DFT results

Crystal	Case	Method	Remark	Result
amorphous In-Ga-O with In:Ga = 1:2	H atom (neighbours Ga at 1.54 Å (which has 3 O), Ga at 2.08 Å (4 O); nearest O at 2.28 and 2.47 Å) at an O vacancy with one H 3.7 Å away (charge 0; as H on metal; the missing O was bonded to 3 Ga; the metals nearest to the vacant site are Ga at 1.7 Å, In at 2.2 Å, In at 2.3 Å, In at 3.0 Å and Ga at 3.4 Å)	HSE06 on r²SCAN geometries	a learned potential made the glass; this form is never the stable one in HSE06	net s spin on the atom (in its PAW sphere) 0.002 electrons
amorphous indium gallium zinc oxide with an atomic ratio of In:Ga:Zn = 1:4:1	In atom (neighbours O at 2.05, 2.06, 2.06, 2.27 and 2.57 Å; H at 2.20 Å; nearest metal Ga at 3.18 Å; 2.2 Å from the defect) at an O vacancy holding one H (charge 0; as H on metal; the missing O was bonded to 1 In and 2 Ga; nearest metals Ga at 1.7 Å, Ga at 1.9 Å, In at 2.4 Å, Ga at 3.4 Å and Zn at 3.5 Å)	HSE06 on r²SCAN geometries	a learned potential made the glass; it may ionize in a larger cell; this form is never the stable one in HSE06	net s spin on the atom (in its PAW sphere) 0.010 electrons; net p spin on the atom (in its PAW sphere) 0.009 electrons; net d spin on the atom (in its PAW sphere) 0.003 electrons
amorphous indium gallium zinc oxide with an atomic ratio of In:Ga:Zn = 1:2:1	O atom (neighbours Ga at 1.84 Å (which has 3 O), Ga at 1.86 Å (4 O), Zn at 2.05 Å (5 O); 2.75 Å from the defect) at an O vacancy holding one H (charge 0; as H on metal; the missing O was bonded to 2 Ga and 1 Zn; nearest metals Ga at 1.7 Å, Ga at 1.9 Å, Zn at 2.6 Å, Ga at 3.0 Å and Ga at 3.2 Å)	HSE06 on r²SCAN geometries	a learned potential made the glass; it may ionize in a larger cell; this form is never the stable one in HSE06	net s spin on the atom (in its PAW sphere) 0.005 electrons; net p spin on the atom (in its PAW sphere) 0.050 electrons
amorphous indium gallium zinc oxide with an atomic ratio of In:Ga:Zn = 5:1:3	Ga atom (neighbours O at 1.79, 1.82 and 1.89 Å; nearest metal Zn at 3.14 Å; 2.32 Å from the defect) with the most spin in its sphere at an O vacancy holding one H (charge 0; as H on metal; the missing O was bonded to 1 Ga and 2 Zn; nearest metals Zn at 1.6 Å, Zn at 2.0 Å, Ga at 2.3 Å, In at 3.1 Å and Ga at 3.4 Å)	r²SCAN	a learned potential made the glass; it may ionize in a larger cell; this form is never the stable one in HSE06	net s spin on the atom (in its PAW sphere) 0.065 electrons; net p spin on the atom (in its PAW sphere) 0.074 electrons; net d spin on the atom (in its PAW sphere) 0.012 electrons
amorphous indium gallium zinc oxide with an atomic ratio of In:Ga:Zn = 4:2:3	O atom (neighbours Ga at 1.88 Å (which has 4 O), Ga at 1.97 Å (2 O), In at 2.12 Å (5 O), Zn at 2.31 Å (4 O); 2.64 Å from the defect) at an O vacancy holding one H (charge 0; as H on metal; the missing O was bonded to 1 In, 1 Ga and 1 Zn; nearest metals Ga at 2.1 Å, Zn at 2.2 Å, In at 2.5 Å, Zn at 3.0 Å and Zn at 3.5 Å)	LAK on r²SCAN geometries	a learned potential made the glass; it may ionize in a larger cell; this form is never the stable one in HSE06	net s spin on the atom (in its PAW sphere) 0.004 electrons; net p spin on the atom (in its PAW sphere) 0.048 electrons
amorphous indium gallium zinc oxide with an atomic ratio of In:Ga:Zn = 3:1:2	O atom (neighbours Ga at 1.85 Å (which has 3 O), Zn at 1.95 Å (4 O), In at 2.08 Å (5 O); 3.04 Å from the defect) at an O vacancy with one H 2.2 Å away (charge 0; as H on metal; the missing O was bonded to 2 In and 1 Ga; the metals nearest to the vacant site are Ga at 1.7 Å, In at 2.0 Å, In at 2.4 Å, Ga at 3.4 Å and Zn at 3.5 Å)	LAK on r²SCAN geometries	a learned potential made the glass; this form is never the stable one in HSE06	net s spin on the atom (in its PAW sphere) 0.006 electrons; net p spin on the atom (in its PAW sphere) 0.046 electrons
a-InGaZnO$_4$ (low density, 5.53 g/cc)	O atom (neighbours Ga at 2.01 Å (which has 4 O), In at 2.08 Å (3 O), In at 2.16 Å (5 O), In at 2.16 Å (5 O); 4.01 Å from the defect) at an O vacancy holding one H (charge 0; as H on metal; the missing O was bonded to 2 In, 1 Ga and 1 Zn; nearest metals Ga at 1.8 Å, In at 2.0 Å, In at 2.5 Å, Zn at 2.6 Å and In at 3.2 Å)	r²SCAN	a learned potential made the glass; this form is never the stable one in HSE06	net s spin on the atom (in its PAW sphere) 0.007 electrons; net p spin on the atom (in its PAW sphere) 0.071 electrons
amorphous indium gallium zinc oxide with an atomic ratio of In:Ga:Zn = 3:1:1	In atom (neighbours O at 2.11, 2.14, 2.15, 2.17 and 2.21 Å; nearest metal In at 3.14 Å; 5.03 Å from the defect) at an O vacancy holding one H (charge 0; as H on metal; the missing O was bonded to 1 In and 3 Zn; nearest metals Zn at 2.0 Å, Zn at 2.0 Å, In at 2.2 Å, Zn at 2.8 Å and In at 3.0 Å)	LAK on r²SCAN geometries	a learned potential made the glass; it may ionize in a larger cell; this form is never the stable one in HSE06	net s spin on the atom (in its PAW sphere) 0.004 electrons; net p spin on the atom (in its PAW sphere) 0.002 electrons; net d spin on the atom (in its PAW sphere) 0.001 electrons